Calculated properties

G0W0@r2SCAN predicts that SnP2S6 (R3, no. 146) has a least direct gap by G0W0 from r2SCAN of 2.67 eV and an excess of the least direct gap over the band gap by G0W0 from r2SCAN of 0.24 eV.